Relaxed structures from a DFT study of interstitial H near the interface of GeO2 on Ge(001)

They can include metastable forms and reference structures, such as a clean host or a free molecule. Learned potentials proposed many of the starting structures, and made any amorphous part.

A periodic cell (Ge124H7O63, charge -1), relaxed in r2SCAN:
194
Lattice="11.3532 0 0 0 11.3532 0 0.4811 -0.3806 28.5721" pbc="T T T"
O 5.019 4.811 0.106
H 4.371 9.28 0.061
O 5.782 0.574 0.581
O 3.168 2.823 0.82
O 8.569 8.22 0.786
H 11.134 5.426 1.01
Ge 7.208 1.381 1.309
Ge 2.04 7.434 1.28
Ge 9.756 9.463 1.308
Ge 1.98 1.647 1.451
Ge 4.286 4.024 1.522
Ge 10.183 4.351 1.532
Ge 3.873 9.16 1.484
Ge 7.452 7.104 1.678
Ge 0.2 8.393 2.643
Ge 8.602 11.194 2.632
Ge 3.068 11.173 2.706
Ge 0.188 2.75 2.76
Ge 5.93 2.802 2.847
Ge 2.961 5.64 2.757
Ge 5.718 8.332 2.872
Ge 8.733 5.566 3.035
Ge 10.073 1.259 4.078
Ge 1.525 9.879 4.138
Ge 7.18 9.86 4.142
Ge 4.499 1.259 4.164
Ge 1.564 4.199 4.198
Ge 10.224 7.032 4.24
Ge 4.425 6.865 4.323
Ge 7.224 4.2 4.371
Ge 3.052 2.746 5.548
Ge 8.726 8.503 5.5
Ge 8.696 2.679 5.58
Ge 2.955 8.403 5.555
Ge 0.139 11.277 5.581
Ge 0.199 5.577 5.689
Ge 5.855 11.242 5.662
Ge 5.958 5.705 5.85
Ge 1.594 1.346 6.965
Ge 10.115 4.088 7.019
Ge 4.455 4.153 7.022
Ge 4.363 9.82 7.004
Ge 10.097 9.868 7.013
Ge 7.287 1.304 7.06
Ge 1.611 6.999 7.076
Ge 7.586 7.331 7.325
H 8.525 8.251 8.32
Ge 2.965 -0.096 8.394
Ge 0.192 2.709 8.44
Ge 5.826 2.706 8.447
Ge 8.71 5.486 8.443
Ge 11.49 8.401 8.438
Ge 3.014 5.537 8.467
Ge 5.757 8.451 8.478
Ge 8.677 11.236 8.483
Ge 4.39 1.288 9.845
Ge 7.256 4.133 9.847
Ge 1.582 9.817 9.828
Ge 10.118 1.305 9.878
Ge 1.578 4.131 9.894
Ge 4.415 6.974 9.89
Ge 10.081 6.951 9.862
Ge 7.221 9.832 9.899
Ge 0.192 -0.141 11.272
Ge 5.779 -0.105 11.294
Ge 3.017 2.709 11.299
Ge 8.702 2.768 11.261
Ge 5.851 5.543 11.286
Ge 11.51 5.565 11.291
Ge 3.004 8.428 11.275
Ge 8.655 8.378 11.281
Ge 7.197 1.392 12.595
Ge 1.621 1.246 12.714
Ge 4.425 4.148 12.731
Ge 10.108 4.153 12.741
Ge 1.589 6.999 12.66
Ge 7.235 6.964 12.723
Ge 10.119 9.792 12.674
Ge 4.381 9.833 12.769
Ge 8.622 -0.051 13.884
Ge 11.566 2.672 14.083
Ge 2.973 5.593 14.091
Ge 5.779 8.36 14.145
Ge 11.572 8.376 14.132
Ge 5.85 2.725 14.154
Ge 8.678 5.593 14.157
Ge 2.987 -0.124 14.276
Ge 7.316 9.846 15.313
Ge 10.06 1.23 15.368
Ge 1.629 4.107 15.49
Ge 7.262 4.165 15.574
Ge 4.277 7.01 15.624
Ge 10.173 6.951 15.571
Ge 4.519 1.259 15.654
Ge 1.549 9.766 15.73
Ge 9.162 8.932 16.582
Ge 10.882 10.754 16.73
Ge 8.95 2.87 16.781
Ge 3.337 3.031 16.919
Ge 11.355 5.251 16.89
Ge 5.641 5.452 16.891
Ge 6.029 11.119 16.895
O 10.12 4.061 17.332
Ge 2.95 8.39 17.28
O 4.489 4.249 17.54
H 6.911 0.606 17.816
H 0.588 5.627 18.232
O 6.391 6.426 18.19
O 8.398 8.822 18.197
O 8.462 2.144 18.334
O 10.789 0.155 18.356
O 2.521 2.461 18.392
Ge 4.704 9.714 18.38
O 2.101 7.43 18.596
O 3.954 11.077 19.24
O 10.681 7.495 19.353
O 6.731 3.889 19.558
O 5.507 8.741 19.646
Ge 9.196 8.394 19.686
O 1.106 9.745 19.692
Ge 8.242 3.011 19.822
Ge 6.359 7.218 19.752
Ge 0.964 8.006 19.808
Ge 11.068 10.791 19.913
Ge 2.605 2.953 20.062
O 9.62 4.011 20.186
O 3.838 4.162 20.309
O 1.116 3.756 20.463
O 7.958 7.459 20.469
O 9.715 9.843 20.534
Ge 5.503 4.403 20.718
Ge 3.968 0.219 20.901
O 5.638 6.13 20.939
O 11.486 0.737 20.965
O 2.857 1.549 21.067
O 8.04 1.905 21.16
O 5.596 0.697 21.326
Ge 10.953 3.898 21.306
O 1.257 7.595 21.484
O 3.502 10.215 21.883
Ge 6.569 1.909 22.111
O 10.889 5.439 22.078
O 5.883 3.523 22.185
O 10.687 2.756 22.593
O 5.696 8.413 22.582
Ge 11.226 1.1 22.654
Ge 0.432 6.734 22.781
O 10.035 0.003 23.244
Ge 4.422 9.492 23.172
O 3.399 2.827 23.598
O 10.456 7.57 23.61
O 1.277 0.973 23.689
O 6.977 1.522 23.745
O 7.716 6.429 23.704
Ge 6.125 7.18 23.781
O 1.715 6.242 23.868
H 3.923 3.533 23.994
O 4.683 6.141 23.955
O 3.226 8.62 24.098
O 5.017 10.827 24.135
Ge 3.191 6.93 24.545
Ge 2.099 2.229 24.593
Ge 9.251 6.735 24.608
O 7.916 10.351 24.616
Ge 6.552 0.094 24.65
Ge 9.513 -0.278 24.898
O 0.994 3.547 24.878
O 10.056 5.252 25.083
O 6.036 8.235 25.189
O 10.479 9.786 25.54
H 9.485 0.972 25.752
O 2.808 1.516 26.02
Ge 11.241 4.314 25.976
O 8.745 7.636 26.034
O 6.408 0.675 26.292
O 3.093 6.691 26.272
Ge 7.101 8.013 26.546
O 1.693 10.201 26.461
O 10.376 3.01 26.776
O 0.467 7.726 26.846
Ge 11.526 9.441 26.871
Ge 2.655 0.15 27.085
O 0.859 5.11 27.2
O 6.399 6.607 27.293
Ge 1.739 6.636 27.422
O 4.195 10.755 27.448
O 6.929 9.468 27.499
O 8.135 4.372 27.645
Ge 5.934 10.935 27.563
Ge 9.359 3.229 28.208
O 10.804 9.899 28.4
O 1.782 0.65 28.512
O 8.584 1.663 28.491
Ge 6.956 5.409 28.456

A periodic cell (Ge124H7O63, charge -1), relaxed in r2SCAN:
194
Lattice="11.3532 0 0 0 11.3532 0 0.4811 -0.3806 28.5721" pbc="T T T"
O 5.043 4.767 0.078
H 4.343 9.285 0.066
O 5.776 0.573 0.58
O 3.165 2.805 0.809
O 8.568 8.207 0.775
H 11.139 5.415 1.021
Ge 7.203 1.375 1.308
Ge 2.022 7.439 1.286
Ge 9.749 9.454 1.306
Ge 1.971 1.638 1.449
Ge 4.288 4.009 1.497
Ge 10.183 4.345 1.544
Ge 3.86 9.165 1.494
Ge 7.444 7.102 1.672
Ge 8.598 11.188 2.622
Ge 2.953 5.623 2.713
Ge 0.176 8.378 2.662
Ge 3.047 11.167 2.722
Ge 0.189 2.739 2.766
Ge 5.909 2.779 2.844
Ge 5.733 8.357 2.868
Ge 8.738 5.583 3.036
Ge 10.07 1.235 4.075
Ge 4.489 1.24 4.173
Ge 1.581 4.195 4.182
Ge 1.512 9.859 4.156
Ge 7.195 9.873 4.162
Ge 7.259 4.155 4.333
Ge 4.383 6.893 4.264
Ge 10.211 7.027 4.287
Ge 3.023 2.714 5.538
Ge 8.702 2.64 5.595
Ge 2.951 8.4 5.588
Ge 8.66 8.46 5.565
Ge 0.102 11.236 5.599
Ge 5.78 5.527 5.711
Ge 0.215 5.554 5.681
Ge 5.856 11.241 5.668
Ge 1.574 1.311 6.971
Ge 10.145 4.045 6.991
Ge 7.186 7.067 6.977
Ge 4.386 9.815 7.023
Ge 7.265 1.305 7.081
Ge 4.399 4.073 7.089
H 9.941 6.794 7.122
Ge 1.596 6.992 7.09
Ge 10.063 9.827 7.061
Ge 8.977 5.878 8.107
Ge 2.998 -0.078 8.401
Ge 8.676 -0.106 8.499
Ge 0.188 2.685 8.452
Ge 5.904 2.764 8.515
Ge 3.012 5.556 8.488
Ge 0.166 8.424 8.484
Ge 5.798 8.417 8.46
Ge 7.414 4.341 9.702
Ge 4.419 1.321 9.839
Ge 1.61 9.853 9.839
Ge 10.112 1.313 9.908
Ge 1.569 4.133 9.895
Ge 4.444 6.968 9.912
Ge 10.107 7.019 9.938
Ge 7.234 9.82 9.899
Ge 8.671 2.832 11.199
Ge 0.201 -0.127 11.285
Ge 5.778 -0.109 11.284
Ge 3.024 2.721 11.304
Ge 5.887 5.507 11.258
Ge 11.497 5.556 11.313
Ge 3.019 8.439 11.271
Ge 8.648 8.397 11.336
Ge 7.213 1.413 12.557
Ge 1.628 1.261 12.722
Ge 10.089 4.138 12.743
Ge 4.434 4.166 12.729
Ge 1.592 7.008 12.653
Ge 7.209 6.955 12.728
Ge 10.128 9.819 12.696
Ge 4.388 9.836 12.774
Ge 8.627 -0.016 13.884
Ge 5.854 2.725 14.136
Ge 11.57 2.686 14.088
Ge 2.975 5.605 14.091
Ge 11.578 8.383 14.135
Ge 8.674 5.599 14.155
Ge 5.783 8.369 14.156
Ge 2.994 -0.115 14.277
Ge 7.321 9.868 15.308
Ge 10.068 1.248 15.377
Ge 1.627 4.123 15.494
Ge 7.262 4.163 15.569
Ge 4.276 7.019 15.63
Ge 10.171 6.959 15.566
Ge 4.525 1.27 15.652
Ge 1.557 9.773 15.731
Ge 9.165 8.943 16.574
Ge 10.888 10.763 16.727
Ge 8.954 2.883 16.787
Ge 6.033 -0.222 16.897
Ge 3.337 3.041 16.917
Ge 11.352 5.266 16.893
Ge 5.644 5.456 16.888
O 10.11 4.086 17.345
Ge 2.953 8.397 17.287
O 4.49 4.258 17.543
H 6.912 0.619 17.82
H 0.591 5.647 18.231
O 6.399 6.424 18.189
O 8.403 8.831 18.192
O 8.47 2.15 18.339
O 10.798 0.16 18.355
O 2.523 2.469 18.392
Ge 4.71 9.721 18.38
O 2.108 7.439 18.607
O 3.962 11.082 19.244
O 10.685 7.503 19.358
O 6.734 3.89 19.561
O 5.512 8.743 19.644
Ge 6.363 7.22 19.748
Ge 9.199 8.402 19.682
O 1.11 9.752 19.706
Ge 8.247 3.015 19.827
Ge 0.967 8.012 19.816
Ge 11.07 10.798 19.913
Ge 2.608 2.958 20.062
O 9.622 4.016 20.196
O 3.841 4.165 20.314
O 1.12 3.759 20.47
O 7.963 7.465 20.465
O 9.714 9.852 20.531
Ge 5.507 4.407 20.719
Ge 3.972 0.223 20.904
O 5.644 6.134 20.939
O 11.486 0.746 20.965
O 2.861 1.553 21.068
O 8.043 1.908 21.164
O 5.598 0.699 21.337
Ge 10.957 3.9 21.313
O 1.258 7.597 21.491
O 3.504 10.219 21.887
Ge 6.572 1.915 22.115
O 10.894 5.437 22.091
O 5.886 3.529 22.188
O 10.691 2.758 22.601
O 5.698 8.415 22.587
Ge 11.23 1.101 22.655
Ge 0.435 6.736 22.788
O 10.043 -0.001 23.246
Ge 4.424 9.495 23.175
O 3.406 2.823 23.604
O 10.457 7.568 23.62
O 1.281 0.972 23.691
O 6.979 1.527 23.749
O 7.718 6.427 23.711
Ge 6.128 7.181 23.785
O 1.716 6.247 23.88
H 3.926 3.534 23.998
O 4.684 6.143 23.963
O 3.229 8.623 24.104
O 5.021 10.828 24.139
Ge 6.556 0.097 24.65
Ge 2.102 2.227 24.596
Ge 9.252 6.731 24.615
Ge 3.194 6.934 24.552
O 7.92 10.352 24.617
Ge 9.517 -0.279 24.898
O 1 3.546 24.883
O 10.058 5.248 25.093
O 6.039 8.236 25.193
O 10.475 9.78 25.546
H 9.492 0.97 25.753
O 2.806 1.513 26.026
Ge 11.245 4.31 25.982
O 8.745 7.63 26.043
O 6.415 0.673 26.294
O 3.097 6.697 26.281
O 1.693 10.193 26.456
Ge 7.101 8.009 26.551
O 10.388 3.004 26.788
O 0.467 7.721 26.854
Ge 11.526 9.437 26.873
Ge 2.656 0.141 27.082
O 0.865 5.106 27.207
O 6.394 6.603 27.296
Ge 1.74 6.633 27.426
O 4.198 10.746 27.44
O 6.926 9.461 27.51
O 8.161 4.39 27.637
Ge 5.934 10.931 27.561
Ge 9.364 3.231 28.213
Ge 6.959 5.399 28.448
O 10.809 9.891 28.404
O 1.782 0.627 28.513
O 8.57 1.673 28.493

A periodic cell (Ge124H7O63, charge -1), relaxed in r2SCAN:
194
Lattice="11.3532 0 0 0 11.3532 0 0.4811 -0.3806 28.5721" pbc="T T T"
O 5.015 4.841 0.129
H 4.388 9.284 0.061
O 5.781 0.591 0.592
O 3.159 2.837 0.813
O 8.533 8.243 0.775
H 11.183 5.367 1.008
Ge 7.213 1.371 1.337
Ge 2.056 7.44 1.274
Ge 9.744 9.467 1.279
Ge 1.981 1.651 1.446
Ge 4.283 4.027 1.526
Ge 3.889 9.167 1.484
Ge 10.166 4.386 1.593
Ge 7.501 7.084 1.725
Ge 0.216 8.426 2.587
Ge 0.167 2.729 2.746
Ge 3.071 11.184 2.701
Ge 8.594 11.168 2.661
Ge 2.931 5.623 2.76
Ge 5.927 2.803 2.853
Ge 5.736 8.326 2.857
Ge 8.891 5.721 3.178
Ge 10.055 1.257 4.095
Ge 1.523 9.9 4.116
Ge 4.495 1.262 4.166
Ge 1.548 4.151 4.197
Ge 7.137 9.863 4.177
Ge 7.295 4.22 4.281
Ge 4.384 6.901 4.287
Ge 10.462 7.301 4.511
Ge 3.017 2.704 5.536
H 11.383 8.276 5.469
Ge 8.677 2.69 5.588
Ge 2.933 8.415 5.571
Ge 8.591 8.479 5.588
Ge 0.099 11.245 5.584
Ge 0.221 5.496 5.711
Ge 5.803 5.522 5.705
Ge 5.826 11.255 5.668
Ge 1.55 1.32 6.968
Ge 10.089 4.096 7.041
Ge 7.228 7.021 7.02
Ge 4.38 9.803 7.017
Ge 10.046 9.834 7.041
Ge 7.277 1.3 7.061
Ge 4.386 4.088 7.07
Ge 1.601 6.977 7.075
Ge 2.958 -0.108 8.396
Ge 8.657 5.574 8.4
Ge 11.483 8.393 8.435
Ge 8.677 -0.102 8.498
Ge 0.167 2.707 8.458
Ge 5.838 2.698 8.464
Ge 3.012 5.556 8.49
Ge 5.812 8.405 8.46
Ge 4.378 1.284 9.845
Ge 7.256 4.169 9.836
Ge 1.568 9.815 9.831
Ge 10.114 1.307 9.903
Ge 1.57 4.13 9.893
Ge 4.438 6.973 9.903
Ge 10.061 6.968 9.858
Ge 7.227 9.826 9.892
Ge 5.761 -0.126 11.284
Ge 11.539 -0.145 11.283
Ge 3.005 2.705 11.304
Ge 8.691 2.785 11.252
Ge 5.847 5.537 11.303
Ge 11.481 5.555 11.28
Ge 3 8.425 11.265
Ge 8.649 8.384 11.295
Ge 7.188 1.387 12.574
Ge 1.57 6.997 12.643
Ge 1.615 1.242 12.722
Ge 4.413 4.141 12.738
Ge 10.092 4.153 12.747
Ge 7.23 6.96 12.73
Ge 10.117 9.795 12.685
Ge 4.369 9.822 12.771
Ge 8.613 -0.045 13.883
Ge 5.841 2.712 14.148
Ge 11.559 2.674 14.084
Ge 2.953 5.591 14.085
Ge 5.772 8.357 14.148
Ge 11.568 8.372 14.135
Ge 8.672 5.595 14.168
Ge 2.982 -0.128 14.28
Ge 7.307 9.849 15.312
Ge 10.053 1.232 15.369
Ge 1.619 4.105 15.494
Ge 7.252 4.157 15.57
Ge 4.262 7.007 15.62
Ge 10.17 6.951 15.578
Ge 4.515 1.254 15.657
Ge 1.546 9.763 15.733
Ge 9.156 8.934 16.579
Ge 10.877 10.754 16.728
Ge 8.941 2.868 16.782
Ge 3.331 3.025 16.919
Ge 11.349 5.251 16.898
Ge 5.63 5.447 16.885
Ge 6.025 11.117 16.901
O 10.104 4.068 17.329
Ge 2.946 8.388 17.285
O 4.482 4.244 17.539
H 6.909 0.606 17.818
H 0.581 5.621 18.241
O 6.379 6.431 18.176
O 8.396 8.826 18.195
O 8.459 2.144 18.337
O 10.779 0.149 18.354
O 2.522 2.449 18.392
Ge 4.704 9.71 18.385
O 2.098 7.428 18.599
O 3.956 11.073 19.244
O 10.68 7.493 19.35
O 6.736 3.896 19.56
O 5.51 8.738 19.648
Ge 6.355 7.209 19.747
Ge 9.194 8.388 19.684
O 1.1 9.744 19.691
Ge 8.245 3.015 19.825
Ge 0.961 8.004 19.813
Ge 11.061 10.788 19.913
Ge 2.605 2.941 20.063
O 9.624 4.014 20.182
O 3.841 4.147 20.307
O 1.116 3.747 20.453
O 7.958 7.444 20.457
O 9.71 9.836 20.535
Ge 5.503 4.398 20.72
Ge 3.975 0.216 20.905
O 5.626 6.127 20.93
O 11.474 0.737 20.962
O 2.854 1.537 21.068
O 8.046 1.909 21.162
O 5.602 0.705 21.32
Ge 10.958 3.899 21.303
O 1.256 7.599 21.488
O 3.523 10.207 21.886
Ge 6.577 1.909 22.116
O 10.902 5.439 22.074
O 5.887 3.523 22.189
O 10.69 2.76 22.59
O 5.72 8.409 22.604
Ge 11.218 1.101 22.652
Ge 0.442 6.73 22.788
O 10.016 0.02 23.245
Ge 4.442 9.49 23.18
O 3.382 2.83 23.598
O 10.468 7.559 23.622
O 1.272 0.965 23.682
O 6.989 1.52 23.747
O 7.731 6.426 23.73
Ge 6.143 7.182 23.814
O 1.732 6.238 23.868
H 3.912 3.527 24.004
O 4.698 6.144 23.974
O 3.239 8.621 24.099
O 5.036 10.828 24.137
Ge 2.089 2.217 24.596
Ge 9.265 6.733 24.632
Ge 3.203 6.933 24.551
O 7.93 10.349 24.639
Ge 6.569 0.096 24.662
Ge 9.532 -0.285 24.907
O 0.975 3.522 24.892
O 10.067 5.252 25.111
O 6.052 8.233 25.221
O 10.534 9.78 25.499
H 9.516 0.951 25.781
O 2.809 1.488 26.008
Ge 11.244 4.303 26.005
O 8.768 7.653 26.048
O 6.418 0.688 26.298
O 3.099 6.71 26.278
O 1.718 10.159 26.495
Ge 7.126 8.023 26.578
O 10.381 3.012 26.82
O 0.458 7.716 26.903
Ge 11.526 9.434 26.875
Ge 2.663 0.134 27.09
O 0.892 5.099 27.204
O 6.431 6.624 27.34
Ge 1.754 6.631 27.435
O 6.953 9.491 27.512
O 4.212 10.757 27.452
Ge 5.948 10.949 27.573
O 8.128 4.357 27.674
Ge 9.366 3.237 28.258
O 10.74 9.925 28.361
O 1.787 0.645 28.509
O 8.604 1.659 28.535
Ge 6.976 5.412 28.498

A periodic cell (Ge124H7O63, net moment 1 μB), relaxed in r2SCAN:
194
Lattice="11.3532 0 0 0 11.3532 0 0.4811 -0.3806 28.5721" pbc="T T T"
H 4.349 9.286 0.045
O 5.027 4.831 0.105
O 5.796 0.584 0.579
O 3.177 2.832 0.812
O 8.593 8.238 0.778
H 11.15 5.451 1.007
Ge 7.22 1.381 1.307
Ge 2.037 7.44 1.281
Ge 9.773 9.484 1.307
Ge 1.981 1.655 1.424
Ge 4.293 4.034 1.507
Ge 10.193 4.38 1.525
Ge 3.867 9.172 1.473
Ge 7.472 7.121 1.656
Ge 8.607 11.199 2.641
Ge 0.191 2.756 2.729
Ge 2.953 5.636 2.741
Ge 0.202 8.401 2.655
Ge 3.063 11.185 2.694
Ge 5.928 2.799 2.83
Ge 5.743 8.363 2.836
Ge 8.762 5.613 3.035
Ge 10.076 1.284 4.069
Ge 1.533 9.887 4.141
Ge 4.499 1.262 4.15
Ge 1.558 4.19 4.176
Ge 7.182 9.867 4.152
Ge 7.274 4.181 4.314
Ge 4.418 6.911 4.261
Ge 10.235 7.065 4.287
Ge 3.034 2.732 5.52
Ge 0.131 -0.062 5.567
Ge 8.725 2.706 5.601
Ge 2.997 8.439 5.561
Ge 8.677 8.493 5.562
Ge 5.866 11.265 5.649
Ge 0.238 5.583 5.683
Ge 5.832 5.558 5.715
Ge 1.586 1.346 6.963
Ge 10.118 4.155 7.038
Ge 1.699 6.977 7.048
Ge 7.294 7.04 7.017
Ge 4.419 9.832 7.013
Ge 10.038 9.939 7.013
Ge 7.289 1.326 7.051
Ge 4.414 4.099 7.059
H 10.413 7.331 7.242
Ge 11.329 8.241 8.284
Ge 2.961 -0.112 8.387
Ge 0.188 2.734 8.438
Ge 8.663 5.57 8.434
Ge 5.847 8.419 8.441
Ge 8.664 -0.064 8.508
Ge 5.835 2.696 8.46
Ge 3.051 5.547 8.495
Ge 4.377 1.281 9.845
Ge 7.247 4.158 9.839
Ge 1.548 9.788 9.784
Ge 10.129 1.333 9.89
Ge 1.58 4.142 9.893
Ge 10.036 6.942 9.937
Ge 4.467 6.985 9.891
Ge 7.241 9.832 9.897
Ge 3.002 8.426 11.239
Ge 11.54 -0.15 11.254
Ge 5.767 -0.121 11.284
Ge 3.01 2.711 11.301
Ge 8.695 2.788 11.252
Ge 5.852 5.539 11.305
Ge 11.498 5.55 11.31
Ge 8.644 8.398 11.33
Ge 7.195 1.388 12.576
Ge 1.591 7.003 12.645
Ge 1.621 1.235 12.705
Ge 4.417 4.144 12.739
Ge 7.226 6.961 12.743
Ge 10.127 9.81 12.69
Ge 10.095 4.146 12.758
Ge 4.37 9.825 12.762
Ge 8.619 -0.038 13.889
Ge 5.847 2.717 14.148
Ge 11.562 2.661 14.081
Ge 2.963 5.594 14.089
Ge 11.583 8.381 14.129
Ge 8.679 5.597 14.172
Ge 5.766 8.359 14.153
Ge 2.986 -0.127 14.272
Ge 7.312 9.849 15.31
Ge 10.057 1.234 15.377
Ge 1.623 4.101 15.484
Ge 7.257 4.16 15.572
Ge 4.265 7.009 15.627
Ge 10.185 6.956 15.57
Ge 4.519 1.254 15.653
Ge 1.555 9.766 15.733
Ge 9.163 8.934 16.576
Ge 10.884 10.755 16.728
Ge 8.946 2.874 16.785
Ge 3.331 3.027 16.917
Ge 11.357 5.251 16.891
Ge 5.636 5.451 16.889
Ge 6.03 11.12 16.897
O 10.098 4.087 17.323
Ge 2.953 8.392 17.29
O 4.489 4.242 17.528
H 6.917 0.617 17.804
H 0.602 5.617 18.229
O 6.378 6.436 18.178
O 8.405 8.818 18.188
O 8.466 2.148 18.335
O 10.793 0.151 18.351
O 2.511 2.466 18.386
Ge 4.711 9.716 18.388
O 2.103 7.425 18.592
O 3.963 11.083 19.238
O 10.687 7.488 19.343
O 6.747 3.905 19.555
O 5.518 8.744 19.646
Ge 6.361 7.215 19.75
Ge 9.202 8.387 19.68
O 1.11 9.738 19.681
Ge 8.254 3.021 19.825
Ge 0.966 8 19.808
Ge 11.074 10.786 19.91
Ge 2.61 2.955 20.06
O 9.639 4.012 20.179
O 3.852 4.156 20.289
O 1.128 3.766 20.468
O 7.964 7.449 20.456
O 9.72 9.837 20.526
Ge 5.512 4.404 20.715
Ge 3.978 0.225 20.901
O 5.636 6.132 20.935
O 11.494 0.733 20.958
O 2.861 1.549 21.061
O 8.05 1.911 21.157
O 5.605 0.702 21.324
Ge 10.964 3.898 21.311
O 1.26 7.589 21.482
O 3.513 10.218 21.88
Ge 6.58 1.914 22.108
O 10.896 5.433 22.096
O 5.891 3.526 22.183
Ge 11.235 1.094 22.647
O 10.694 2.75 22.591
O 5.704 8.415 22.582
Ge 0.438 6.735 22.786
O 10.053 -0.012 23.241
Ge 4.434 9.499 23.171
O 3.403 2.837 23.58
O 10.463 7.573 23.615
O 1.287 0.973 23.683
O 6.995 1.525 23.74
O 7.722 6.431 23.712
Ge 6.132 7.185 23.784
O 1.718 6.256 23.885
H 3.928 3.543 23.977
O 4.688 6.148 23.968
O 3.235 8.632 24.1
O 5.032 10.832 24.135
Ge 3.199 6.944 24.549
Ge 6.568 0.099 24.645
Ge 2.109 2.232 24.578
Ge 9.257 6.738 24.611
O 7.93 10.353 24.627
Ge 9.53 -0.276 24.896
O 1.004 3.546 24.877
O 10.063 5.259 25.1
O 6.043 8.247 25.189
O 10.489 9.789 25.556
H 9.508 0.979 25.742
O 2.827 1.514 26.001
Ge 11.256 4.318 25.974
O 8.754 7.639 26.04
O 6.424 0.685 26.288
O 3.101 6.72 26.282
Ge 7.112 8.027 26.54
O 1.718 10.185 26.465
O 10.396 3.016 26.789
O 0.461 7.732 26.901
Ge 11.54 9.452 26.882
Ge 2.671 0.152 27.065
O 0.879 5.109 27.203
O 6.404 6.625 27.297
Ge 1.747 6.638 27.422
O 6.933 9.472 27.511
O 4.21 10.77 27.462
O 8.135 4.37 27.637
Ge 5.949 10.946 27.555
Ge 9.369 3.242 28.206
Ge 6.967 5.419 28.441
O 10.831 9.928 28.415
O 1.791 0.661 28.488
O 8.613 1.67 28.51
